DFT results

compound & system & method & remark & result \\
\hline
a-In–Ga–Zn–O with cation ratio In:Ga:Zn = 1:4:1 & O atom (bonded to 3 Ga; 2.69 Å from the defect) at an O vacancy (charge 0; the missing O was bonded to 3 Ga; nearest metals Ga at 1.4 Å, Ga at 1.6 Å, Ga at 2.1 Å, Ga at 2.8 Å and Ga at 3.4 Å) & HSE06 on r2SCAN geometries & such values missed their lab check; a learned potential made the glass & quadrupole coupling C_Q of ¹⁷O 6.72 MHz \\
low-density a-InGaZnO$_{4}$ (ρ = 5.24 g/cm³) & O atom (bonded to 1 In, 1 Ga and 1 Zn; 3.04 Å from the defect) at interstitial H (charge -1; as H on metal; nearest metals In at 1.8 Å, In at 2.9 Å, Zn at 3.3 Å, In at 3.4 Å and Zn at 3.5 Å) & LAK on r2SCAN geometries & such values missed their lab check; a learned potential made the glass; usually not the lowest form at this charge & quadrupole coupling C_Q of ¹⁷O 4.58 MHz \\
amorphous indium zinc oxide with an atomic In:Zn ratio of 2:1 & O atom (bonded to 4 In; 3.94 Å from the defect) at interstitial H (charge +1; as a hydroxyl; nearest metals Zn at 2.4 Å, Zn at 2.5 Å, In at 2.6 Å, In at 2.7 Å and In at 2.9 Å) & r²SCAN & such values missed their lab check; a learned potential made the glass & quadrupole coupling C_Q of ¹⁷O 1.54 MHz; field-gradient asymmetry η 0.67 \\
amorphous In-Ga-Zn oxide (In:Ga:Zn = 2:1:1) & O atom (bonded to 1 In and 2 Ga; 3.23 Å from the defect) at interstitial H (charge -1; as H on metal; nearest metals Ga at 1.7 Å, Ga at 1.7 Å, Ga at 2.8 Å, Ga at 3.1 Å and Zn at 3.3 Å) & r²SCAN & such values missed their lab check; a learned potential made the glass; usually not the lowest form at this charge & quadrupole coupling C_Q of ¹⁷O 5.29 MHz; field-gradient asymmetry η 0.76 \\
a-In–Ga–Zn–O with cation ratio In:Ga:Zn = 1:1:4 & O atom (bonded to 4 Zn at 1.86 to 2.36 Å), pristine structure from quench run 2 & r²SCAN & such values missed their lab check; a learned potential made the glass & quadrupole coupling C_Q of ¹⁷O -2.36 MHz; field-gradient asymmetry η 0.74 \\
a-In–Ga–Zn–O with cation ratio In:Ga:Zn = 5:1:3 & O atom (of a hydroxyl; neighbours Ga at 1.95 Å (which has 4 O), Zn at 1.96 Å (4 O), In at 2.43 Å (5 O); H at 1.082 Å; 1.08 Å from the defect) at interstitial H (charge -1; as a hydroxyl; nearest metals Zn at 2.4 Å, Ga at 2.5 Å, In at 2.6 Å, In at 2.7 Å and In at 2.8 Å) & LAK on r2SCAN geometries & such values missed their lab check; a learned potential made the glass; metals trap two of the electrons, and in HSE06 such forms are almost never as stable as charge +1; the sign means little, as η is near 1 & quadrupole coupling C_Q of ¹⁷O 1.85 MHz; field-gradient asymmetry η 0.90 \\
amorphous In-Ga-Zn oxide (In:Ga:Zn = 1:2:1) & O atom (bonded to 2 In, 1 Ga and 1 Zn at 1.92 to 2.29 Å), defect-free, quenched sample 4 & r²SCAN & such values missed their lab check; a learned potential made the glass & quadrupole coupling C_Q of ¹⁷O 2.70 MHz; field-gradient asymmetry η 0.33 \\
a-In–Ga–Zn–O with cation ratio In:Ga:Zn = 3:1:2 & O atom (bonded to 2 In, 1 Ga and 1 Zn at 1.82 to 2.50 Å), pristine structure from quench run 7 & r²SCAN & such values missed their lab check; a learned potential made the glass & quadrupole coupling C_Q of ¹⁷O -3.08 MHz; field-gradient asymmetry η 0.61 \\
a-In–Ga–Zn–O with cation ratio In:Ga:Zn = 10:1:1 & O atom (bonded to 3 In and 1 Zn; 3.20 Å from the defect) at an O vacancy (charge +2; the missing O was bonded to 3 In; nearest metals In at 1.9 Å, In at 2.2 Å, In at 2.6 Å, In at 3.5 Å and In at 3.7 Å) & r²SCAN & such values missed their lab check; a learned potential made the glass; the structure isn't a minimum in HSE06; includes a lasting rearrangement of the glass & quadrupole coupling C_Q of ¹⁷O -2.97 MHz; field-gradient asymmetry η 0.76 \\
amorphous indium zinc oxide with an atomic In:Zn ratio of 1:5 & O atom (bonded to 1 In and 3 Zn; 2.97 Å from the defect) at interstitial H (charge +1; as a hydroxyl; nearest metals Zn at 2.3 Å, Zn at 2.4 Å, Zn at 2.4 Å, Zn at 2.5 Å and Zn at 2.9 Å) & HSE06 on r2SCAN geometries & such values missed their lab check; a learned potential made the glass; includes a lasting rearrangement of the glass & quadrupole coupling C_Q of ¹⁷O 2.60 MHz \\
a-In–Ga–Zn–O with cation ratio In:Ga:Zn = 4:1:1 & O atom (bonded to 2 In and 1 Ga; 2.79 Å from the defect) at an O vacancy holding two H (charge +2; as one H on metal and a hydroxyl; the missing O was bonded to 3 In and 1 Ga; nearest metals In at 2.2 Å, In at 2.2 Å, In at 2.3 Å, Ga at 2.4 Å and In at 3.1 Å) & HSE06 on r2SCAN geometries & such values missed their lab check; a learned potential made the glass & quadrupole coupling C_Q of ¹⁷O 5.27 MHz \\
a-In–Ga–Zn–O with cation ratio In:Ga:Zn = 2:2:1 & O atom (bonded to 2 In and 1 Ga at 1.86 to 2.13 Å), pristine structure from quench run 7 & HSE06 on r2SCAN geometries & such values missed their lab check; a learned potential made the glass & quadrupole coupling C_Q of ¹⁷O 6.11 MHz \\
amorphous indium gallium oxide with an atomic In:Ga ratio of 2:1 & O atom (bonded to 3 In; 2.71 Å from the defect) at interstitial H (charge -1; as H on metal; nearest metals In at 1.9 Å, In at 2.0 Å, In at 2.4 Å, Ga at 2.7 Å and Ga at 3.2 Å) & HSE06 on r2SCAN geometries & such values missed their lab check; a learned potential made the glass; usually not the lowest form at this charge & quadrupole coupling C_Q of ¹⁷O 2.26 MHz \\
amorphous Ga$_{2}$O$_{3}$ & O atom (bonded to 3 Ga at 1.85 to 1.99 Å), pristine structure from quench run 4 & r²SCAN & such values missed their lab check; a learned potential made the glass & quadrupole coupling C_Q of ¹⁷O 5.51 MHz; field-gradient asymmetry η 0.20 \\
amorphous indium gallium oxide with an atomic In:Ga ratio of 1:1 & O atom (bonded to 1 In and 3 Ga at 1.92 to 2.19 Å), pristine structure from quench run 1 & r2SCAN with semicore states & such values missed their lab check; a learned potential made the glass; the sign means little, as η is near 1 & quadrupole coupling C_Q of ¹⁷O -1.57 MHz \\
a-In–Ga–Zn–O with cation ratio In:Ga:Zn = 1:3:2 & O atom (neighbours Ga at 1.85 Å (which has 4 O), Ga at 1.88 Å (4 O), In at 2.12 Å (5 O); 2.57 Å from the defect) at an O vacancy (charge 0; the missing O was bonded to 1 In, 1 Ga and 1 Zn; nearest metals Zn at 1.5 Å, Ga at 1.6 Å, In at 2.5 Å, Ga at 3.1 Å and Ga at 3.1 Å) & HSE06 on r2SCAN geometries & such values missed their lab check; a learned potential made the glass & quadrupole coupling C_Q of ¹⁷O 5.88 MHz; field-gradient asymmetry η 0.58 \\
a-In–Ga–Zn–O with cation ratio In:Ga:Zn = 3:1:1 & O atom (bonded to 2 In, 1 Ga and 1 Zn; 3.29 Å from the defect) at an O vacancy (charge 0; the missing O was bonded to 2 In and 1 Zn; nearest metals In at 1.7 Å, Zn at 1.8 Å, In at 1.9 Å, In at 3.3 Å and Zn at 3.3 Å) & r²SCAN & such values missed their lab check; a learned potential made the glass; it may ionize in a larger cell; includes a lasting rearrangement of the glass & quadrupole coupling C_Q of ¹⁷O -2.48 MHz; field-gradient asymmetry η 0.61 \\
a-In–Ga–Zn–O with cation ratio In:Ga:Zn = 2:3:1 & O atom (bonded to 1 Ga and 3 Zn at 1.88 to 2.11 Å), pristine structure from quench run 1 & LAK on r2SCAN geometries & such values missed their lab check; a learned potential made the glass & quadrupole coupling C_Q of ¹⁷O -1.99 MHz \\
a-In–Ga–Zn–O with cation ratio In:Ga:Zn = 2:1:2 & O atom (bonded to 2 In and 2 Zn at 1.99 to 2.22 Å), pristine structure from quench run 3 & r2SCAN with semicore states & such values missed their lab check; a learned potential made the glass & quadrupole coupling C_Q of ¹⁷O 3.54 MHz \\
amorphous Ga-Zn oxide (Ga:Zn = 1:5) & O atom (bonded to 1 Ga and 3 Zn; 3.42 Å from the defect) at an O vacancy holding one H (charge -1; as H on metal; the missing O was bonded to 4 Zn; nearest metals Zn at 1.4 Å, Zn at 1.6 Å, Zn at 1.8 Å, Zn at 2.2 Å and Zn at 3.6 Å) & LAK on r2SCAN geometries & such values missed their lab check; a learned potential made the glass; metals trap two of the electrons, and in HSE06 such forms are almost never as stable as charge +1 & quadrupole coupling C_Q of ¹⁷O -2.56 MHz \\
amorphous In-Ga-Zn oxide (In:Ga:Zn = 3:2:1) & O atom (bonded to 3 In and 1 Ga; 3.29 Å from the defect) at interstitial H (charge +1; as a hydroxyl; nearest metals In at 2.5 Å, In at 2.7 Å, In at 2.7 Å, In at 2.9 Å and Ga at 2.9 Å) & r²SCAN & such values missed their lab check; a learned potential made the glass & quadrupole coupling C_Q of ¹⁷O -3.30 MHz; field-gradient asymmetry η 0.69 \\
amorphous In-Ga-Zn oxide (In:Ga:Zn = 5:1:6) & O atom (bonded to 1 In and 3 Zn at 1.92 to 2.12 Å), defect-free, quenched sample 4 & LAK on r2SCAN geometries & such values missed their lab check; a learned potential made the glass & quadrupole coupling C_Q of ¹⁷O -2.27 MHz \\
amorphous indium zinc oxide with an atomic In:Zn ratio of 5:1 & O atom (bonded to 4 In at 2.13 to 2.27 Å), pristine structure from quench run 1 & r2SCAN with semicore states & such values missed their lab check; a learned potential made the glass & quadrupole coupling C_Q of ¹⁷O 4.73 MHz \\
amorphous indium zinc oxide with an atomic In:Zn ratio of 1:1 & O atom (bonded to 2 In and 2 Zn; 3.52 Å from the defect) at interstitial H (charge -1; as H on metal; nearest metals In at 2.0 Å, In at 2.0 Å, Zn at 2.8 Å, In at 2.9 Å and In at 3.8 Å) & r²SCAN & such values missed their lab check; a learned potential made the glass; usually not the lowest form at this charge & quadrupole coupling C_Q of ¹⁷O -1.62 MHz; field-gradient asymmetry η 0.88 \\
amorphous indium gallium oxide with an atomic In:Ga ratio of 1:5 & O atom (bonded to 3 Ga at 1.85 to 2.03 Å), pristine structure from quench run 1 & r2SCAN with semicore states & such values missed their lab check; a learned potential made the glass & quadrupole coupling C_Q of ¹⁷O 3.33 MHz \\
amorphous indium zinc oxide with an atomic In:Zn ratio of 1:3 & O atom (bonded to 2 In and 1 Zn; 3.93 Å from the defect) at an O vacancy (charge 0; the missing O was bonded to 1 In and 3 Zn; nearest metals Zn at 1.6 Å, Zn at 1.8 Å, In at 1.9 Å, Zn at 3.1 Å and Zn at 3.2 Å) & r²SCAN & such values missed their lab check; a learned potential made the glass; it may ionize in a larger cell & quadrupole coupling C_Q of ¹⁷O 4.05 MHz; field-gradient asymmetry η 0.84 \\